Computed values

## Ga2O3 in the amorphous phase, O atom (of those within 4 Å) whose 1s level changes most at an O vacancy (charge +2)
r2SCAN ΔSCF results
remark: not checked against measurements; a learned potential made the glass; some sites aren't minima in HSE06; some sites include a lasting rearrangement of the glass
scatter (1σ) of the core-level O 1s binding-energy shift (over 39 sites): 0.48 eV

## amorphous In-Ga-Zn-O (In:Ga:Zn = 1:1:2), hydroxyl's O at interstitial H (charge -1; with two electrons trapped on metals)
r2SCAN ΔSCF results
remark: a learned potential made the glass; most sites may ionize in a larger cell; some sites aren't minima in HSE06; most sites include a lasting rearrangement of the glass; most sites are probably less stable than at charge +1
scatter (1σ) of the core-level O 1s binding-energy shift (over 33 sites): 0.43 eV

## amorphous In-Ga-Zn-O (In:Ga:Zn = 3:1:2), hydroxyl's O at interstitial H (charge +1)
r2SCAN ΔSCF results
remark: a learned potential made the glass; some sites aren't minima in HSE06; some sites include a lasting rearrangement of the glass
scatter (1σ) of the core-level O 1s binding-energy shift (over 29 sites): 0.37 eV

## amorphous In-Ga-Zn-O (In:Ga:Zn = 4:2:3), O atom (of those within 4 Å) whose 1s level changes most at an O vacancy holding one H (charge -1; with two electrons trapped on metals)
r2SCAN ΔSCF results
remark: not checked against measurements; a learned potential made the glass; most sites may ionize in a larger cell; some sites include a lasting rearrangement of the glass; most sites are probably less stable than at charge +1
scatter (1σ) of the core-level O 1s binding-energy shift (over 23 sites): 0.52 eV

## amorphous In-Ga-Zn-O (In:Ga:Zn = 3:1:1), hydroxyl's O at interstitial H (charge -1; with two electrons trapped on metals)
HSE06 ΔSCF on r2SCAN geometries results
remark: a learned potential made the glass; most sites may ionize in a larger cell; some sites aren't minima in HSE06; most sites include a lasting rearrangement of the glass; most sites are probably less stable than at charge +1
scatter (1σ) of the core-level O 1s binding-energy shift (over 33 sites): 0.51 eV

## amorphous In-Ga-Zn-O (In:Ga:Zn = 10:1:1), hydroxyl's O at interstitial H (charge +1)
HSE06 ΔSCF on r2SCAN geometries results
remark: a learned potential made the glass; some sites aren't minima in HSE06; some sites include a lasting rearrangement of the glass
scatter (1σ) of the core-level O 1s binding-energy shift (over 28 sites): 0.40 eV

## a-Ga-Zn-O (cation ratio Ga:Zn = 5:1), O atom (of those within 4 Å) whose 1s level changes most at an O vacancy holding one H (charge +1)
HSE06 ΔSCF on r2SCAN geometries results
remark: not checked against measurements; a learned potential made the glass; some sites include a lasting rearrangement of the glass
scatter (1σ) of the core-level O 1s binding-energy shift (over 24 sites): 0.59 eV